First-principles data

| compound | symmetry | functional | average linear CTE (300–800 K) [ppm/K] |
|---|---|---|---|
| AlGdF6 | #225 | PET-OMat corrected by r2SCAN, by classical dynamics | 1.7 |